Calculated properties

At the r²SCAN+rVV10 level, paratellurite (tellurium dioxide) shows an energy of cohesion of 3.85 eV per atom. Experimentally, it has a cohesive energy of 3.57 eV per atom (heats of formation). At the RPA level, Al₄W (Cm, monoclinic) (structure from r2SCAN relaxation) shows an energy of cohesion of 4.44 eV per atom. According to RPA, orthorhombic yttrium fluoride (structure from r2SCAN relaxation) has an energy of cohesion of 6.02 eV per atom. When it is measured, the cohesive energy is 6.14 eV per atom (heats of formation). According to r²SCAN+rVV10, AlB2-type ScB2 (P6/mmm) has an energy of cohesion of 6.53 eV per atom. According to DFT-r2SCAN, arsenic triiodide (R-3, rhombohedral) has an energy of cohesion of 1.87 eV per atom. When it is measured, the cohesive energy is 1.76 eV per atom (heats of formation). According to r²SCAN+rVV10, Ga₅Ba₄LiSe₁₂ (P-42₁c, tetragonal) has an energy of cohesion of 4.08 eV per atom. At the DFT-r2SCAN level, Al₃Na₅F₁₄ (P4/mnc, tetragonal) shows an energy of cohesion of 4.81 eV per atom. At the r²SCAN+rVV10 level, antifluorite lithium selenide shows an energy of cohesion of 3.40 eV per atom. Experiment gives it a cohesive energy of 3.34 eV per atom (heats of formation). According to r²SCAN+rVV10, B2 PtSc has an energy of cohesion of 6.45 eV per atom. According to DFT-r2SCAN, Eu3S4 (I-43d) has an energy of cohesion of 4.84 eV per atom. At the DFT-r2SCAN level, KSb₅S₈ (Pc, monoclinic) shows an energy of cohesion of 3.12 eV per atom. At the DFT-r2SCAN level, Na₂Be₄B₄O₁₁ (P1, triclinic) shows an energy of cohesion of 6.17 eV per atom. According to DFT-r2SCAN, vanadium(III) oxychloride (Pmmn, orthorhombic) has an energy of cohesion of 5.16 eV per atom. At the RPA level, alpha-tungsten hexachloride (r2SCAN+rVV10 optimized structure) shows an energy of cohesion of 3.09 eV per atom. According to r²SCAN+rVV10, D03 GaFe₃ has an energy of cohesion of 4.52 eV per atom. At the r²SCAN+rVV10 level, galena (lead sulfide) shows an energy of cohesion of 3.76 eV per atom. As measured, it has a cohesive energy of 570 kJ/mol, or 2.95 eV per atom (heats of formation). At the DFT-r2SCAN level, Pb2MnO4 (P-421c) shows an energy of cohesion of 4.50 eV per atom. According to r²SCAN+rVV10, Au₂V (Cmcm, orthorhombic) has an energy of cohesion of 4.35 eV per atom. According to r²SCAN+rVV10, Mn₂BaSb₂ (I4/mmm, tetragonal) has an energy of cohesion of 3.69 eV per atom. According to DFT-r2SCAN, rock-salt SnTe (Fm-3m) has an energy of cohesion of 3.01 eV per atom. In experiments on it, the cohesive energy is 568 kJ/mol (heats of formation). At the DFT-r2SCAN level, Ta₂K₃AsS₁₁ (Cc, monoclinic) shows an energy of cohesion of 4.13 eV per atom. According to DFT-r2SCAN, NaGe₃P₃ (Pmc2₁, orthorhombic) has an energy of cohesion of 3.49 eV per atom. At the DFT-r2SCAN level, CuSiO₃·H₂O (R-3, rhombohedral) shows an energy of cohesion of 4.75 eV per atom. At the r²SCAN+rVV10 level, iron disilicide (Cmce, orthorhombic) shows an energy of cohesion of 5.16 eV per atom. According to RPA, α-manganese sulfate (structure optimized with r2SCAN+U) has an energy of cohesion of 4.25 eV per atom. At the diffusion Monte Carlo level, Li3N (P6/mmm) (on the r2SCAN structure) shows an energy of cohesion of 2.86 eV per atom. At the DFT-r2SCAN level, Tl2SeO4 (Pnma) shows an energy of cohesion of 3.47 eV per atom. According to DFT-r2SCAN, BiTl₂P₂S₇ (C2/c, monoclinic) has an energy of cohesion of 3.28 eV per atom. According to AFQMC, wurtzite MgTe (P63mc) (on the r2SCAN+rVV10 structure) has an energy of cohesion of 3.06 eV per atom. In experiments on MgTe (phase not stated), the cohesive energy is 2.86 eV per atom (heats of formation). At the RPA level, calcium oxide (structure from r2SCAN relaxation) shows an energy of cohesion of 5.24 eV per atom. In the lab, it shows a cohesive energy of 1062 kJ/mol (standard enthalpy of atomization). At the RPA level, MgB4 (Pnma) (on the r2SCAN structure) shows an energy of cohesion of 4.91 eV per atom. According to DFT-r2SCAN, MgNb2O6 (Pbcn) has an energy of cohesion of 6.51 eV per atom.